First-principles data

Compound, Space group, Case, Theory, Remark, Result
transition state for gas-phase oxidative addition of SiH4 to RhCl(PF3)2 to give RhH(SiH3)Cl(PF3)2, -, "singlet pathway, elementary step 2 of 2", ωB97X-D3(BJ), -, Si-H distance (bond that the reaction breaks) 2.50 Å; Si-H Mayer bond order (bond that the reaction breaks) 0.08; Rh-Si distance (bond that the reaction forms) 2.30 Å; Rh-Si Mayer bond order (bond that the reaction forms) 0.99; Rh-H distance (bond that the reaction forms) 1.57 Å; Rh-H Mayer bond order (bond that the reaction forms) 0.81
"(100) crystal plane of beta-phase ZrF4, as a surface", -, "reaction Zr(C2H5)3* + F* → Zr vacancy + ZrF(C2H5)3(g) at a top Zr atom (originally bonded to 6 F), A = 1.54 nm² per surface cell", r2SCAN+rVV10, not checked against measurements, desorption energy of the etch product 2.46 eV
sinoite (disilicon dinitride oxide), -, "v_N-F_O, charge +1, spin 1/2, about C1 symmetry, nucleus: Si with 1 O at 1.62 Å and 3 N at 1.71 to 1.72 Å, 2.92 Å from the atom with the most spin", DD-PBE0 on HSE06 geometries, this charge is never the stable one; the isotropic part lacks core polarization, isotropic ²⁹Si hyperfine coupling a -19.5 MHz; axial ²⁹Si hyperfine coupling b (A∥ = a + 2b) -1.81 MHz
ion-pair production in the gas phase (e + AlBr2 → AlBr⁺ + Br⁻ + e), -, -, PBE0-D3(BJ)//ωB97X-D3(BJ), not checked against measurements, thermochemical threshold energy at 0 K 8.18 eV
gas-phase dissociative ionization e⁻ + SeCl(SMe) → Se(SMe) + Cl⁺ + 2 e⁻, -, -, B2GP-PLYP-D3(BJ)//ωB97X-D3(BJ), not checked against measurements, thermochemical threshold energy at 0 K 15.18 eV
4H-silicon carbide, -, "v_Si-F_C, 4H polytype, charge -1, Cs symmetry, atom: the defect's F, with 3 Si as neighbours", HSE06 at r2SCAN's lattice, -, "single-atom (Einstein) wavenumber (stiffest axis, with all other atoms held) 306 cm-1"
"ZrO2 with the monoclinic P21/c structure, Gd acceptors on 6.25% of the cation sublattice, O-site vacancies (1.56%) providing charge compensation", -, "Zr30Gd2O63 SQS supercell, one configuration, matched to the polar phase's (001) plane at -2% biaxial strain, own lowest-energy orientation", DFT (r2SCAN), not checked against measurements, "mean static permittivity (at fixed strain) 18.9; static permittivity normal to the film (at fixed strain, with its long axis along the film's normal and its twofold axis in the film's plane) 16.4; mean optical permittivity 4.79; lowest principal static permittivity (at fixed strain) 16.1; middle principal static permittivity (at fixed strain) 19.8; highest principal static permittivity (at fixed strain) 20.8"
"HfO2:Nd (Pca2₁, 18.8% cation-site substitution, 4.69% of O sites vacant for charge balance)", -, "fully relaxed (zero stress), one Hf26Nd6O61 SQS realization, single ferroelectric domain, Voigt axes 1 ∥ long lattice vector and 3 ∥ P counted from fluorite", DFT (LDA), not checked against measurements; the polar phase is strongly distorted, "piezoelectric constant d33 -2.0 pm/V; piezoelectric constant d31 -0.7 pm/V; piezoelectric constant d32 -0.3 pm/V; piezoelectric constant d15 2.0 pm/V; piezoelectric constant d24 6.3 pm/V; piezoelectric constant d33,f of a clamped film (along c) -2.33 pm/V"
gas-phase reaction SiCl(CH3)3 + Si(NH2)4 → Si(CH3)3(NHSi(NH2)3) + HCl, -, second reactant: a molecular model of an amino group; surface modeled: silicon nitride, ωB97M-V//ωB97X-D3(BJ), not checked against measurements, reaction enthalpy at 298 K 41.3 kJ/mol; Gibbs energy of reaction at 100 °C and 1 bar 46.2 kJ/mol; Gibbs energy of reaction at 200 °C and 1 bar 48.3 kJ/mol; Gibbs energy of reaction at 300 °C and 1 bar 50.4 kJ/mol; Gibbs energy of reaction at 400 °C and 1 bar 52.6 kJ/mol
PZT 50/50, R3m, Ru_Ti center, G₀W₀@r2SCAN + r2SCAN relaxation energies, less sure for a partly filled d or f shell; a charge may not be stable; the host's gap is unsure; a doubtful quasiparticle; not converged with the cell's size; not checked against measurements, transition level above valence band (+4/+3) 0.43 eV
AlCl overlayer on CoAl(110) with both Al and Co exposed, -, lateral cell area: 0.91 nm², r2SCAN+rVV10//rev-vdW-DF2, not checked against measurements; the slab's lower magnetic state isn't used, mean adsorption energy per adsorbate (negative if bound) (1.1 per nm²) -3.54 eV; mean adsorption energy per adsorbate (negative if bound) (6.6 per nm²) -3.69 eV; mean adsorption energy per adsorbate (negative if bound) (7.7 per nm²) -3.67 eV; mean adsorption energy per adsorbate (negative if bound) (8.8 per nm²) -3.57 eV; mean adsorption energy per adsorbate (negative if bound) (9.9 per nm²) -3.30 eV
β-Si3N4(0001) surface terminated with 6.0 NH2 and 6.0 NH per nm², -, "band of the scissor of NH2 bonded to Si (3 modes per cell) at the reacting site before the step N-H* + HfCp(NMe2)3 → N-Hf(C5H5)(NMe2)2* + HNMe2, A_cell = 1.5 nm²", DFT (PBEsol), not checked against measurements, "infrared intensity (per cell, field normal to the surface) 86 km/mol"
clean Mo(110), -, "Cl atom (in Cl3W; bonded to W, and to 2 Mo of the surface; Cl-W 2.44 Å, Cl-surface Mo 2.60 to 2.65 Å) of the adsorbed product of the step WCl4* → WCl3* + Cl* (earlier: WCl5 dissociates at its bond to Cl), adsorption density 0.89 nm⁻²", RPBE ΔSCF on r2SCAN+rVV10 geometries, not checked against measurements; the product may have lower forms, "core-level Cl 2p3/2 binding-energy shift (relative to Cl bonded to H in gaseous HCl, after adding the adsorbate-free surface's work function) -3.23 eV"
CH3N* → CH3* + N* on Ni(111), -, -, harmonic transition-state theory on rev-vdW-DF2, this method missed its lab check on barriers, "log10 of the forward rate constant in s⁻¹ (200 °C) -3.7; log10 of the forward rate constant in s⁻¹ (300 °C) -0.8; log10 of the forward rate constant in s⁻¹ (400 °C) 1.3; log10 of the backward rate constant in s⁻¹ (300 °C, per site at unit coverages) 2.2"
a-In-Zn-O (cation ratio In:Zn = 2:1), -, "O atom (bonded to 2 In and 1 Zn; 3.09 Å from the defect) at an O vacancy holding one H (charge -1; as H on metal; the missing O was bonded to 3 In; nearest metals In at 2.0 Å, In at 2.0 Å, In at 2.2 Å, In at 3.3 Å and In at 3.8 Å)", DFT (r2SCAN), "such values missed their lab check; a learned potential made the glass; the structure isn't a minimum in HSE06; it may ionize in a larger cell; metals trap two of the electrons, and in HSE06 such forms are almost never as stable as charge +1; includes a lasting rearrangement of the glass", quadrupole coupling C_Q of ¹⁷O 4.28 MHz; field-gradient asymmetry η 0.80
Y substituting for Hf at the 180° domain wall on (010) in ferroelectric orthorhombic (Pca2_1) Hf0.5Zr0.5O2, -, "with the tetragonal pattern reversed and the polar layers in register, which is locally Pbca, cations ordered in planes that alternate along c, at +1% biaxial strain across the polar axis, charge -1, defect at (0, 0, 0) of the non-polar parent's cell, one defect per 53 Å² of wall, wall moving with oxygen crossing the cation plane", HSE06 on r2SCAN+rVV10 geometries, "not checked against measurements; uncorrected for its images' field, which can attract the wall", barrier for the wall to step through the defect (easier direction) 1.006 eV; barrier for the wall to step through the defect (harder direction) 1.016 eV; highest overall climb for the wall to pass the defect (easier direction) 1.006 eV; highest overall climb for the wall to pass the defect (harder direction) 1.016 eV
SnF4(001), -, "ligand transfer F* + SiCl4 → Cl* + SiFCl3, which hands Cl to a top Sn atom (originally bonded to 6 F), 1.65 nm² cell", transition-state theory on r2SCAN+rVV10, this method missed its lab check on barriers, "log10 of the rate of crossing the barrier in s⁻¹ (from the gas at 1 Torr, per free site, 150 °C) -7.9; log10 of the rate of crossing the barrier in s⁻¹ (from the gas at 1 Torr, per free site, 250 °C) -6.3; log10 of the rate of crossing the barrier in s⁻¹ (from the gas at 1 Torr, per free site, 350 °C) -5.2; log10 of the rate constant of crossing the barrier in s⁻¹ (from the adsorbed state, 150 °C) -0.3; log10 of the rate constant of crossing the barrier in s⁻¹ (from the adsorbed state, 250 °C) 2.0; log10 of the rate constant of crossing the barrier in s⁻¹ (from the adsorbed state, 350 °C) 3.5"
substitutional platinum impurity on a host site 4.5 Å below the stepped (211) face of rhodium, -, -, rev-vdW-DF2, this method missed its lab check on pure metals, "substitution energy (Pt taken from solid Pt, Rh returned to solid Rh) -0.05 eV"
sublimation 1/2 La2(C4H14NSi2)6(s) → LaC12H42N3Si6(g) (C4H14NSi2 has SMILES C[SiH](C)[N-][SiH](C)C), -, "molecular crystal, space group P-1, Z = 2 in the primitive cell", r2SCAN-D4//rev-vdW-DF2, the same calculation in rev-vdW-DF2 missed its lab check on differences between like compounds, static sublimation energy (no vibrations) 159.4 kJ/mol; sublimation enthalpy at 298 K 152.5 kJ/mol
gaseous NbH(OEt)4, -, -, PBE0-D3(BJ), -, Nb-H distance (centre to ligand) 1.773 Å; shortest Nb-O distance (centre to ligand) 1.880 Å; longest Nb-O distance (centre to ligand) 1.890 Å; intrinsic atomic orbital charge on the central Nb 1.60 e; Bader charge on the central Nb 2.66 e
tungsten, Im-3m, "freestanding 1.19 nm (111) film, thickness of 13 atomic planes", DFT (r2SCAN), -, relaxed interlayer spacing (layers 1 and 2 from the top) 0.729 Å; relaxed interlayer spacing (layers 2 and 3 from the top) 0.714 Å; relaxed interlayer spacing (layers 3 and 4 from the top) 1.046 Å
clean Ru(0001), -, "reaction MoCl5 → MoCl4* + Cl* at a full inhibitor layer of 3-hexyne (bound by hexyne → C6H9* + ½ H2; 3.2 per nm²), surface cell area 1.57 nm², p = 10 Pa", transition-state theory on rev-vdW-DF2//r2SCAN+rVV10, "not checked against measurements; a product has no bond to the surface, and might desorb; an unconfirmed saddle; each molecule is taken to wait as the bound ion; with estimated vibrations", log10 of the reverse rate constant in s⁻¹ (400 °C) 6.2
gas-phase dissociative ionization e⁻ + Se(NH2)(OiPr) → Se(OiPr) + NH2⁺ + 2 e⁻, -, -, CCSD(T)//ωB97X-D3(BJ), not checked against measurements, thermochemical threshold energy at 0 K 13.69 eV
wurtzite ZnO, P63mc, "Al on Zn's site next to N on O's site, charge 0, atom: N with 1 Al at 1.81 Å and 3 Zn at 1.94 to 1.95 Å, part of the defect", PBEsol ΔSCF on r2SCAN geometries, such values missed their lab check, core-level N 1s binding-energy shift (relative to N on O's site at charge -1) 0.63 eV